DFT results

Crystal & Symmetry & Case & Theory & Remark & Result \\
\hline
RuAl$_{12}$ (001) & Im$\bar{3}$, #204 & 7.5 Å film & DFT-HSE06 & - & DOS within ~0.2 eV of E$_F$ 0.327 states/eV per atom \\
Ti$_6$CN$_2$O$_3$ (100) & C2/m, #12 & 19.1 Å film & DFT-HSE06 & - & DOS within ~0.2 eV of E$_F$ 0.361 states/eV per atom \\
Mg$_2$Ga (10$\bar{1}$0) & R32, #155 & 9.2 Å film & SCAN+rVV10 & - & DOS within ~0.2 eV of E$_F$ 0.382 states/eV per atom \\
TiFeCuAl & F-43m & - & DFT-PBEsol & - & DOS within ~0.2 eV of E$_F$ 0.784 states/eV per atom; average v$_F$ 3.233 10⁵ m/s; VRH shear modulus G 68.45 GPa; Hill Young's modulus E$_H$ 181.6 GPa; elastic tensor component C$_{11}$ 224.4 GPa; elastic tensor component C$_{12}$ 150.0 GPa \\
YPd2Ga & Pnma & (001) surface, 8.3 Å film & r2SCAN+SOC & - & DOS within ~0.2 eV of E$_F$ 0.492 states/eV per atom \\
Cr$_3$CAs (110) & Cmcm, #63 & 11.2 Å film & DFT-PBEsol & not the ground state; doubtful & DOS within ~0.2 eV of E$_F$ 0.910 states/eV per atom; electron spin polarization in an energy window around E$_F$ -3.63 %; maximum local spin moment 1.942 μ_B \\
Ni$_2$SnSb & Pmmn, #59 & - & r2SCAN+rVV10 & - & DOS within ~0.2 eV of E$_F$ 0.494 states/eV per atom \\
La$_2$Ru$_2$Ga$_2$C & - & thin film exposing the (100) face, about 13 Å thick (on the ordered crystal's own axes), with Si for the outermost Ga & DFT-PBEsol & - & DOS within ~0.2 eV of E$_F$ 0.750 states/eV per atom \\
Co$_2$Ni$_8$Zn (100) & C2/m, #12 & 18.2 Å film & DFT-r2SCAN & - & DOS within ~0.2 eV of E$_F$ 0.884 states/eV per atom; electron spin polarization in an energy window around E$_F$ -63.66 %; maximum local spin moment 2.184 μ_B \\
Ba$_8$Ca (110) & I4/mmm, #139 & 9.0 Å film & HISS & - & DOS within ~0.2 eV of E$_F$ 1.101 states/eV per atom \\
rhodium metal (Rh) & - & thin film exposing the (0001) face, about 13 Å thick, with Pd for the outermost Rh & DFT-HSE06 & - & DOS within ~0.2 eV of E$_F$ 1.057 states/eV per atom \\
Y$_3$GeTe$_2$ (100) & Immm, #71 & 6.3 Å film & r2SCAN+SOC & - & DOS within ~0.2 eV of E$_F$ 0.663 states/eV per atom \\
YbCdSn & P$\bar{6}$2m, #189 & - & DFT-PBEsol & - & DOS within ~0.2 eV of E$_F$ 0.756 states/eV per atom \\
NiCd$_3$ (111) & Pm$\bar{3}$m, #221 & 4.7 Å film & DFT-PBEsol & doubtful & DOS within ~0.2 eV of E$_F$ 0.655 states/eV per atom \\
CrIr (11$\bar{2}$0) & P$\bar{6}$m2, #187 & 12.0 Å film & DFT (LDA) & - & DOS within ~0.2 eV of E$_F$ 1.062 states/eV per atom \\
MgSc2Zn & P4mm & - & HSEsol & - & DOS within ~0.2 eV of E$_F$ 0.619 states/eV per atom; average v$_F$ 4.544 10⁵ m/s \\
MnFe$_2$Pt (100) & I4/mmm, #139 & 5.4 Å film & DFT-PBEsol & not the ground state & DOS within ~0.2 eV of E$_F$ 1.300 states/eV per atom; electron spin polarization in an energy window around E$_F$ -34.11 %; maximum local spin moment 3.889 μ_B \\
Hf$_4$CuZn$_3$ (110) & P4/mmm, #123 & 11.4 Å film & BEEF-vdW & - & DOS within ~0.2 eV of E$_F$ 0.951 states/eV per atom \\
Rh$_3$Cu & P$\bar{6}$m2, #187 & - & DFT (LDA) & - & DOS within ~0.2 eV of E$_F$ 1.471 states/eV per atom; average v$_F$ 3.131 10⁵ m/s \\
Nb$_2$MoSe$_6$ & C2/m, #12 & - & DFT (LDA) & doubtful: the k-mesh, or the interpolation on it, may be too coarse & DOS within ~0.2 eV of E$_F$ 0.329 states/eV per atom \\
Ag$_4$Al$_3$ & - & thin film exposing the (100) face, about 11 Å thick ({211} on the underlying cubic axes), with Cu for the outermost Ag & HSE12s & - & DOS within ~0.2 eV of E$_F$ 0.329 states/eV per atom \\
WCuAl (11$\bar{2}$0) & P3$_1$12, #151 & 8.8 Å film & DFT-r2SCAN & - & DOS within ~0.2 eV of E$_F$ 0.699 states/eV per atom \\
MoRu$_6$ & C2/m, #12 & - & r2SCAN+SOC & - & DOS within ~0.2 eV of E$_F$ 1.033 states/eV per atom \\
NiTeS & P3m1, #156 & freestanding sheet, 4 layers & DFT-r2SCAN & - & DOS within ~0.2 eV of E$_F$ 0.435 states/eV per atom \\
LaNi$_2$Al$_5$ (010) & Immm, #71 & 14.0 Å film & SG4 & - & DOS within ~0.2 eV of E$_F$ 0.434 states/eV per atom \\
Mg$_3$RhAl$_3$Si$_2$ & P$\bar{6}$2m, #189 & - & optB88-vdW & doubtful & DOS within ~0.2 eV of E$_F$ 0.365 states/eV per atom \\
Ta$_6$Ru$_5$Rh & - & thin film exposing the (100) face, about 12 Å thick ({110} on the underlying tetragonal axes), with Fe for the outermost Ru & DFT-HSE06 & - & DOS within ~0.2 eV of E$_F$ 0.552 states/eV per atom; electron spin polarization in an energy window around E$_F$ -11.30 %; maximum local spin moment 2.694 μ_B \\
Sc$_2$Zr$_2$N$_3$ & C2/m, #12 & - & r2SCAN+SOC & - & DOS within ~0.2 eV of E$_F$ 0.360 states/eV per atom \\
NaCl-type yttrium antimonide (001) & - & 12.2 Å film & r2SCAN+rVV10 & - & DOS within ~0.2 eV of E$_F$ 0.075 states/eV per atom \\
RhB & P63/mmc & (10-10) surface, 11.6 Å film & DFT-r2SCAN & - & DOS within ~0.2 eV of E$_F$ 0.186 states/eV per atom \\
SrIn$_8$ (100) & I4/mmm, #139 & 19.6 Å film & DFT-HSE06 & doubtful: the cells may differ in a second way, such as a distortion that only some of them made, so their differences needn't come from the stated change & DOS within ~0.2 eV of E$_F$ 0.430 states/eV per atom \\
Ni3Sn2Sb & Cmcm & (100) surface, 5.9 Å film & HISS & doubtful & DOS within ~0.2 eV of E$_F$ 0.264 states/eV per atom \\